First-principles data

We ran RPBE//rev-vdW-DF2 on the decomposition of surface-bound Ru(CH2CHCH2) to surface-bound Ru(CH2CHCH) and hydrogen adatom on Ru(0001) (remark: this method puts whole depositions too far uphill) and found that its Δ_rE for separately adsorbed species is 0.26 eV. When the etch step *MoOCl2 + *Cl → MoOCl3(g) (the Mo is an adatom, and takes Cl from the terrace) on (110) surface of molybdenum carrying 5.4 Cl per nm² on the terrace (surface area of 1.12 nm² per cell) is calculated with RPBE//r2SCAN+rVV10 (remark: not checked against measurements; the open-shell product is less sure), the net reaction energy after product desorption is 2.53 eV and the E_des (from the most stable adsorbed form found) is 2.56 eV.